Within r2SCAN on r2SCAN+rVV10 geometries, a surface Zr atom (bonded to 6 O, and to O of the adsorbate; 1.6 Å below the adsorbate-free surface's top heavy atom) beside the adsorbed product of the step O-Hf(C5H5)(NMe2)2* + H2O → O-Hf(C5H5)(NMe2)(OH)* + HNMe2 (earlier: HfCp(NMe2)3 binds at O-H and loses NMe2 as HNMe2) on monoclinic ZrO2(-111) hydroxylated to 4.5 bridged OH groups/nm² (surface coverage 0.75 nm⁻²) (remark: the product may have lower forms) is found to have a Bader charge of Zr (ground state) of 2.66 e and a Bader charge of Zr (with the core hole, counting its charge) of 2.71 e.

The oxygen-silicon pair (O_i–Si_Hf) in monoclinic hafnium zirconate in Pc (polar orthorhombic polymorph, (001) planes occupied alternately by hafnium and zirconium, defect of net charge +2 at the oxygen position 2.13 to 2.25 Å from 2 Hf and 2.13 to 2.26 Å from 2 Zr) was studied in DFT-r2SCAN, where its Bader charge of Zr (mean over 2 atoms 2.7 Å from the defect's centre) equals 2.66 e, its Bader charge of O (one atom 2.9 Å from the defect's centre) equals -1.34 e, its Bader charge of O (one atom 3.0 Å from the defect's centre) equals -1.51 e, its Bader charge of O (one atom 3.1 Å from the defect's centre, the 3rd highest in value of 3 sorts there) equals -1.51 e, its Bader charge of O (mean over 2 atoms 3.1 Å from the defect's centre, the 2nd highest in value of 3 sorts there) equals -1.32 e and its Bader charge of O (one atom 3.1 Å from the defect's centre, the highest in value of 3 sorts there) equals -0.74 e.